- cyclic adsorbate cyclo[CH2CH2CH2CH2CH2CH] on a Ru(0001) slab: r2SCAN+rVV10//rev-vdW-DF2 (remark: the same calculation in rev-vdW-DF2 missed its lab check) formation energy referenced to gas-phase CH4 and H2 3.93 eV